Formula & Space group & Case & Theory & Result & measured \\
\hline
Li2EuGeSe4 & I-42m & (001) surface & DFT (r2SCAN) & surface energy σ 0.51 J/m² & - \\
orthorhombic indium tungstate & - & - & DFT (r2SCAN) & calculated E_P at the smallest direct gap 0.01 eV & - \\
Zn₂Zr₄O & C2/m & - & isotropic Eliashberg theory in PBEsol & T_c (isotropic Migdal–Eliashberg) 4.9 K & - \\
InCdPSe & Pmn2₁ & - & r2SCAN+rVV10 & average volume per atom 26.9 Å³/atom & - \\
CuNb₂ & Fmmm & - & DFT (r2SCAN) & ρ_ph(300 K) along the most conductive axis 14.32 micro-ohm cm & - \\
niobium subcarbide & P-3m1 & - & DFT (r2SCAN) & crystal density 7.75 g cm⁻³; energy of cohesion 7.41 eV atom⁻¹; Fermi-level density of states 0.274 per eV per atom & density 7.85 g/cm³ (Mo2C type, x-ray); Nb2C (hexagonal, P63/mmc): cohesive energy 8.1 eV per atom (atomization energy from thermochemical data at 298 K) \\
MoErO₄Br & P-1 & - & hybrid DFT (HSE06) & average volume per atom 17.6 Å³/atom & - \\
Ga₃Co₁₃ & Amm2 & - & DFT (r2SCAN) & ΔH_f -0.02 eV atom⁻¹ & - \\